Computed values

1. amorphous oxide of In and Zn in the atomic ratio 1:3, Zn atom (bonded to 4 O; 3.20 Å from the defect) at interstitial H (charge -1; as H on metal; nearest metals In at 1.8 Å, Zn at 2.5 Å, Zn at 2.6 Å, Zn at 2.7 Å and Zn at 3.2 Å): HSE06 on r2SCAN geometries (remark: such values missed their lab check; a learned potential made the glass; usually not the lowest form at this charge) ⁶⁷Zn NMR quadrupolar coupling parameter C_Q 19.6 MHz